Simulation summary

Q: What does SCAN give for neutral H in an interstitial position (H_i) in rutile NiF2 [P42/mnm] (24-atom cell, F-rich) (remark: doubtful: it includes the strain energy of another functional's geometry)?
A: The defect formation energy is 2.65 eV.

Task: estimate the r²SCAN result for neutral H in an interstitial position (H_i) in Ge1 Nb1 Si3 Ti3 [Pm] (32-atom cell, from the pure elements) (remark: doubtful: it includes the strain energy of another functional's geometry).
Answer: defect formation energy 0.18 eV

Task: estimate the LDA result for neutral antisite Si on the W sublattice (SiW) in Si4 Ti3 W1 [Pmm2] (32-atom cell, from the pure elements) (remark: doubtful: it includes the strain energy of another functional's geometry).
Answer: defect formation energy 0.57 eV

Task: estimate the LDA result for the neutral W vacancy (VW) in N3 Ta1 W2 [P-6m2] (24-atom cell, from the pure elements) (remark: doubtful: it includes the strain energy of another functional's geometry).
Answer: defect formation energy -0.79 eV